DFT results

Formula, Symmetry, Method, Result, experimental value
Hg1 S8 Sb4, #15, GGA-PBE, "a-axis length 22.559 Å; cell parameter along the b axis 3.986 Å; c lattice constant 30.759 Å; ∠(a, c) 103.99 deg", -
La3 Si2, #127, GGA-PBE, a-axis length 7.932 Å; c lattice constant 4.443 Å, "a = 7.87, c = 4.5 Å"